{"compound": "the reaction H2O2* + Cl* → OOH* + HCl* on Rh(111) precovered with 6.0 Cl per nm²", "system": "1.01 nm² cell", "method": "harmonic transition-state theory on r²SCAN+rVV10//rev-vdW-DF2", "remark": "the same calculation in rev-vdW-DF2 missed its lab check on clean surfaces' barriers; an adsorbed state may be short-lived; only an estimate, as no saddle converged; the slab's lower magnetic state isn't used", "log10 of the forward rate constant in s⁻¹ (200 °C, per site at unit coverages)": 2.1, "log10 of the forward rate constant in s⁻¹ (300 °C, per site at unit coverages)": 3.9, "log10 of the forward rate constant in s⁻¹ (400 °C, per site at unit coverages)": 5.0, "log10 of the backward rate constant in s⁻¹ (300 °C, per site at unit coverages)": 13.0}
{"compound": "elementary step CCF₂* + * → CCF* + F* on Ir(100)", "method": "harmonic transition-state theory on rev-vdW-DF2", "remark": "this method missed its lab check on barriers", "log10 of the forward rate constant in s⁻¹ (200 °C)": 5.6, "log10 of the forward rate constant in s⁻¹ (300 °C)": 6.8, "log10 of the forward rate constant in s⁻¹ (400 °C)": 7.7, "log10 of the backward rate constant in s⁻¹ (300 °C, per site at unit coverages)": 4.1}
{"compound": "decomposition of adsorbed Mo(CH₃)F₅ to adsorbed MoF₅ and adsorbed CH₃ on the Mo(111) surface", "method": "harmonic transition-state theory on rev-vdW-DF2", "remark": "this method missed its lab check on barriers; a lower path, on which other bonds change too, may exist; only an estimate, as no saddle converged", "log10 of the forward rate constant in s⁻¹ (200 °C)": 1.3, "log10 of the forward rate constant in s⁻¹ (300 °C)": 3.3, "log10 of the forward rate constant in s⁻¹ (400 °C)": 4.7, "log10 of the backward rate constant in s⁻¹ (300 °C, per site at unit coverages)": -5.7}
{"compound": "reaction Ru(dmpd)2* → Ru(dmpd)* + dmpd* on Ru(0001) precovered with 0.6 dmpd per nm²", "system": "1.59 nm² cell, dmpd: 2,4-dimethylpentadienyl", "method": "harmonic transition-state theory on RPBE//rev-vdW-DF2", "remark": "the path may rise further; only an estimate, as no saddle converged; may be too fast, as any rise to the separated fragments isn't counted; the reactant is unbound in this method, so this means little", "log10 of the forward rate constant in s⁻¹ (200 °C)": 1.4, "log10 of the forward rate constant in s⁻¹ (300 °C)": 3.5, "log10 of the forward rate constant in s⁻¹ (400 °C)": 5.0}